## gas-phase reaction Fe(CO)4(PF3) → Fe(CO)4 + PF3
PBE0-D3(BJ) results
Fe-P distance to the leaving ligand in the reactant: 2.080 Å
total Wiberg-Mayer bond order to the leaving ligand: 0.61
relaxed force constant of the bond that breaks: 233 N/m
Bader charge on the leaving ligand in the reactant: 0.02 e
electronic dissociation energy to unrelaxed fragments: 238 kJ/mol